compound & symmetry & system & theory & remark & effective activation energy for Co vacancy-mediated diffusion at 300 °C (formation + migration) [eV] & effective activation energy for Si vacancy-mediated diffusion at 300 °C (formation + migration) [eV] & effective activation energy for diffusion via the Si antisite-vacancy pair at 300 °C (formation + migration) [eV] & Q_eff for diffusion via divacancies at 300 °C, E_f + Em [eV] & total effective activation energy Q for diffusion by Co_i at 300 °C, sum of interstitial formation and migration terms [eV] & total effective activation energy Q for diffusion by Si_i at 300 °C, sum of interstitial formation and migration terms [eV] \\
\hline
cubic cobalt disilicide & Fm3̄m & 0.2 atomic percent excess cobalt & RPBE + dilute-defect thermodynamics & the same calculation in r2SCAN missed its lab check on diffusion in compounds & 3.68 & 3.38 & 4.74 & 3.92 & 2.29 & 4.16 \\